Simulation summary

When F6VZr (Fm-3m) is calculated with PET-OMat corrected by r²SCAN, by classical dynamics, the mean linear thermal expansion from 300 to 800 K is -4.6 10⁻⁶/K.